Computed values

When the (1 0 0) LaRhNiP<sub>2</sub> surface (P4/nmm) (10.2 Å film) is calculated with HISS (remark: doubtful: it includes the strain energy of another functional's geometry), the E<sub>surf</sub> is 1.1 J/m². We ran GGA-PBEsol on MgZr3Rh4 (R-3m) and found that its E<sub>f</sub> is -0.8 eV per atom. We ran SG4 on an As-for-Sn substitution in IrSnSe (P2<sub>1</sub>/c) (1 in 12) and found that its computed width of the largest electronic gap close to E<sub>F</sub> is 0.266 eV and its computed electronic gap between occupied and empty levels is 0.000 eV. When Mn substituting for Cu (site 1 of 3) in Co3AgCu3 (P63mc) (5.56% Mn) is calculated with r2SCAN meta-GGA (remark: doubtful: differences from other cells or methods may come from unequal k-meshes, smearings or other settings), the total magnetic moment per cell is 36.68 μ_B. When a sheet of W2S3Se (Cm) (2 layers) is calculated with rev-vdW-DF2, the average nearest-neighbour interatomic distance is 2.435 Å, the geometric thickness (center to center of the outermost atoms) is 9.637 Å and the average spacing between adjacent layers is 6.326 Å. When the (11-20) VMo<sub>2</sub>C<sub>2</sub> surface (R-3m) (7.4 Å film) is calculated with HSE06 hybrid DFT, the electron work function is 4.0 eV. We ran r2SCAN+D3(BJ) on a Pt-for-Ni substitution in Ni<sub>2</sub>PTe<sub>2</sub> (P6<sub>3</sub>/mmc) (1 in 12) and found that its energy of substitution is 0.0 eV. When the (11-20) surface of KTlAu2Te2 (P-3m1) (9.3 Å film) is calculated with MS0, the computed band gap is 1.7 eV. When the (11-20) wurtzite AlAs surface (10.0 Å film) is calculated with rSCAN (remark: doubtful: it includes the strain energy of another functional's geometry), the E<sub>surf</sub> is 0.8 J/m². We ran WC on the (001) surface of K3WS4 (I-43m) (15.2 Å film) and found that its electronic DOS in a window of about ±0.2 eV centered on the Fermi energy is 0.689 states/eV per atom. We ran HSE06 hybrid DFT on the (11-20) ordered In<sub>0.5</sub>Ga<sub>0.5</sub>P<sub>0.75</sub>As<sub>0.25</sub> surface (P3m1) (4.0 Å film) and found that its electron affinity is 3.4 eV. When the (010) surface of Be2ZnSe3 (Cc) (11.3 Å film) is calculated with DFT-LDA, the computed band gap is 2.7 eV. We ran DFT-LDA on the (0 0 1) TaW<sub>2</sub>Mo<sub>8</sub> surface (C2/m) (17.8 Å film) (remark: doubtful: it includes the strain energy of another functional's geometry) and found that its E<sub>surf</sub> is 3.8 J/m². We ran r2SCAN meta-GGA on the (1 1 0) Pd<sub>2</sub>In surface (C2/m) (14.7 Å film) and found that its average nearest-neighbour interatomic distance is 2.718 Å, its film thickness (nucleus to nucleus) is 13.59 Å and its shortest nearest-neighbor distance is 2.629 Å. We ran optPBE-vdW on the (11-20) surface of NaAcPo2 (R-3m) (12.0 Å film) and found that its ionization energy is 4.3 eV. When the (101) surface of MgZrAg (P4/nmm) (12.6 Å film) is calculated with rMS-RPBEl (remark: doubtful: it includes the strain energy of another functional's geometry), the E<sub>surf</sub> is 1.4 J/m². We ran r2SCAN meta-GGA on LaIrO<sub>4</sub> (P2<sub>1</sub>/c) and found that its volume per atom is 13 Å3/atom. We ran rVV10 on an I-for-S substitution (site 5 of 10) in Ta<sub>2</sub>NbMo<sub>2</sub>S<sub>10</sub> (P1) (1 in 20) and found that its energy of substitution is 0.4 eV. When a neutral Sn vacancy (next to 4 S and 2 Te) in Pb<sub>3</sub>Sn<sub>2</sub>S<sub>3</sub>Te<sub>2</sub> (Cm) (30-atom cell) is calculated with B1WC, the computed electronic gap between occupied and empty levels is 0.789 eV. We ran r2SCAN+D3(BJ)-ATM on Ti<sub>6</sub>CN<sub>2</sub> (P4<sub>2</sub>/mnm) and found that its computed band gap is 0.0 eV. When a C-for-N substitution (4-fold site) in NaLi<sub>2</sub>H<sub>3</sub>N<sub>2</sub> (Pm) (1 in 8) is calculated with B1WC, the computed width of the largest electronic gap close to E<sub>F</sub> is 1.637 eV, the computed electronic gap between occupied and empty levels is 1.637 eV, the total magnetic moment per cell is 1 μ_B and the maximum site-projected spin moment is 0.398 μ_B. When V substituting for Ti in Ba2ZrTiO6 (Fm-3m) (1 in 4) is calculated with BEEF-vdW, the total magnetic moment per cell is 0.998 μ_B and the maximum site-projected spin moment is 0.885 μ_B. We ran MACE-MPA-0 (machine-learned potential) on Pd3AuSn (C2/c) and found that its lowest optical phonon frequency at Γ (imaginary shown as negative) is 34.99 1/cm. We ran r2SCAN meta-GGA on Zn<sub>2</sub>CuAg<sub>12</sub> (Immm) (remark: doubtful: the k-mesh, or the interpolation on it, may be too coarse) and found that its lattice parameter a is 3.985 Å, its b-axis length is 8.632 Å and its length of lattice vector c is 14.39 Å.